First-principles data

When InAu2CuTe4 [I-42m] is calculated with r2SCAN+rVV10, the small-sphere absorption in water over the 400–700 nm range is 13 μm²/μm³ and the small-sphere absorption in water over the 700–1350 nm range is 20 μm²/μm³. We ran DFT-r2SCAN on InZn3Pt4Ca2 [P-4m2] and found that its small-sphere absorption in water over the 400–700 nm range is 23 μm²/μm³ and its small-sphere absorption in water over the 700–1350 nm range is 4.4 μm²/μm³.